When the reactant complex of the gas-phase abstraction Ir(EtCp)(CO)2 + OH → Ir(cyclo[C(CH2CH2)CHCHCHCH])(CO)2 + H2O (doublet) is calculated with ωB97X-D3(BJ), the scissile C–H bond distance is 1.10 Å, the C–H Mayer BO (bond cleaved in the reaction) is 0.97, the O–H separation for the bond created by the reaction is 2.64 Å and the Mayer bond order for the oxygen–hydrogen bond established in the course of the reaction is 0.00. When the gas-phase reaction between Ta(CH3O)5 and OH yielding Ta(CH3O)4(HCHO) and H2O by abstraction is calculated with ωB97X-D3(BJ), the length of the reacting C–H bond in the first reactant is 1.10 Å, the Mayer bond order of the reacting C-H bond in the first reactant is 0.96, the Hirshfeld partial charge on the Ta atom of the first reactant is 0.87 e and the partial charge on the reacting carbon atom of the first reactant (Hirshfeld) is -0.03 e.